Computed values

r²SCAN+rVV10 predicts that monoclinic InLi3Cl6 has a density of 2.83 g/cm³, an energy above competing phases of 3 meV/atom and a cohesive energy of 3.40 eV/atom.
DFT-r2SCAN gives MnNiGaGe2 (space group P4/nmm) a density of 7.23 g/cm³, an energy above competing phases of 136 meV/atom, a cohesive energy of 3.81 eV/atom and a states at Fermi level of 0.36 per eV per atom.
r²SCAN+rVV10 gives CrLi2I6 (space group C2/m) a density of 4.88 g/cm³, an energy above competing phases of 128 meV/atom and a cohesive energy of 2.51 eV/atom.
DFT-r2SCAN predicts that ThLiSb (space group P4/nmm) has a density of 7.90 g/cm³, an energy above competing phases of 21 meV/atom, a cohesive energy of 4.15 eV/atom and a states at Fermi level of 0.65 per eV per atom.
DFT-r2SCAN gives BeCN2 (space group Fmm2) a density of 1.72 g/cm³, an energy above competing phases of 121 meV/atom and a cohesive energy of 5.72 eV/atom.
r²SCAN+rVV10 predicts that Rb2SnBr2Cl2 (space group I4/mmm) has a density of 3.37 g/cm³, an energy above competing phases of 54 meV/atom and a cohesive energy of 3.18 eV/atom.
DFT (LDA) predicts that InPdLi2 (space group F-43m) has a density of 6.48 g/cm³ and a states at Fermi level of 0.36 per eV per atom.
r²SCAN+rVV10 predicts that GaAgGeSe4 (space group I-4) has a density of 5.29 g/cm³, an energy above competing phases of 8 meV/atom and a cohesive energy of 3.44 eV/atom. Measurements on GaAgGeSe4 (tetragonal, I-42d) find a density of 5.389 g/cm³ (calculated from X-ray cell).
DFT-r2SCAN predicts that BiDyO3 (space group R3c) has a density of 8.80 g/cm³ and an energy above competing phases of 44 meV/atom.
DFT-r2SCAN gives AlAgGeSe4 (space group I-4) a density of 4.75 g/cm³, an energy above competing phases of 6 meV/atom and a cohesive energy of 3.48 eV/atom.
DFT-PBEsol gives CuCaH3 (space group Pm-3m) a density of 3.91 g/cm³ and a states at Fermi level of 0.04 per eV per atom.
DFT-r2SCAN predicts that cubic LaH2 has a density of 5.15 g/cm³, an energy above competing phases of -17 meV/atom, a cohesive energy of 3.61 eV/atom and a states at Fermi level of 0.31 per eV per atom. In the lab, LaH2 (Fm-3m) shows a density of 5.14 g/cm³ (fcc).
DFT-r2SCAN gives FeAgSe2 (space group Pna2_1) a density of 5.54 g/cm³ and a cohesive energy of 3.46 eV/atom.
DFT-r2SCAN predicts that Be2Pt4Li (space group P4/mmm) has a density of 15.20 g/cm³, an energy above competing phases of 133 meV/atom, a cohesive energy of 5.12 eV/atom and a states at Fermi level of 0.31 per eV per atom.
DFT-r2SCAN gives PdRbH3 (space group Pm-3m) a density of 5.55 g/cm³, a cohesive energy of 2.49 eV/atom and a states at Fermi level of 0.154 per eV per atom.
r²SCAN+rVV10 predicts that SnIrSc (space group Pnma) has a density of 10.24 g/cm³, an energy above competing phases of 81 meV/atom, a cohesive energy of 5.89 eV/atom and a states at Fermi level of 0.18 per eV per atom.
DFT-r2SCAN predicts that Ni3ZrH4 (space group P-43m) has a density of 6.88 g/cm³, an energy above competing phases of 123 meV/atom and a cohesive energy of 3.81 eV/atom.
r²SCAN+rVV10 gives SrAsBr (space group P2_1/m) a density of 5.00 g/cm³, an energy above competing phases of -13 meV/atom, a cohesive energy of 3.86 eV/atom and a states at Fermi level of 0.03 per eV per atom.
DFT-r2SCAN gives Ag2ZnSiO4 (space group Pc) a density of 5.97 g/cm³, an energy above competing phases of 15 meV/atom and a cohesive energy of 4.51 eV/atom.
DFT-r2SCAN gives PbAgLa (space group F-43m) a density of 8.60 g/cm³, a cohesive energy of 3.78 eV/atom and a states at Fermi level of 0.082 per eV per atom.
r²SCAN+rVV10 gives Si2Cl3F (space group Cm) a density of 2.04 g/cm³, an energy above competing phases of 122 meV/atom and a cohesive energy of 3.93 eV/atom.
r²SCAN+rVV10 gives Nb2NaRbO6 (space group R3m) a density of 5.02 g/cm³, an energy above competing phases of 26 meV/atom and a cohesive energy of 6.01 eV/atom.
DFT-r2SCAN gives CsYP2O7 (space group P21/c) a density of 3.55 g/cm³, an energy above competing phases of -8 meV/atom and a cohesive energy of 5.78 eV/atom.
r²SCAN+rVV10 gives ThSiI (space group P-3m1) a density of 7.26 g/cm³, an energy above competing phases of -59 meV/atom, a cohesive energy of 5.29 eV/atom and a states at Fermi level of 0.27 per eV per atom.
DFT-r2SCAN gives 2H-SnS2 (space group P-3m1) a density of 4.14 g/cm³, an energy above competing phases of -82 meV/atom and a cohesive energy of 3.55 eV/atom. As measured, it has a density of 4.5 g/cm³ (hexagonal) and a cohesive energy of 3.49 eV per atom (heats of formation).
DFT-PBEsol gives Pd4CdAl3 (space group Im-3m) a density of 8.70 g/cm³ and a states at Fermi level of 0.38 per eV per atom.
DFT-r2SCAN predicts that TaTiH4 (space group P4/mmm) has a density of 8.74 g/cm³, an energy above competing phases of 3 meV/atom, a cohesive energy of 4.01 eV/atom and a states at Fermi level of 0.32 per eV per atom.
r²SCAN+rVV10 predicts that Y2PBr2 (space group R-3m) has a density of 4.55 g/cm³, an energy above competing phases of -75 meV/atom, a cohesive energy of 5.07 eV/atom and a states at Fermi level of 0.25 per eV per atom.
DFT-r2SCAN predicts that ZrSrN2 (space group P4/nmm) has a density of 5.05 g/cm³, an energy above competing phases of -88 meV/atom and a cohesive energy of 5.83 eV/atom.
DFT-r2SCAN predicts that Na4LiMg2AlF12 (space group R3) has a density of 3.06 g/cm³, an energy above competing phases of 24 meV/atom and a cohesive energy of 4.62 eV/atom.
r²SCAN+rVV10 gives Hg2PbBr3Cl3 (space group R3) a density of 6.01 g/cm³, an energy above competing phases of 92 meV/atom and a cohesive energy of 2.25 eV/atom.
DFT-r2SCAN predicts that Zn2CaAsP (space group P2_1/m) has a density of 4.62 g/cm³ and a cohesive energy of 3.08 eV/atom.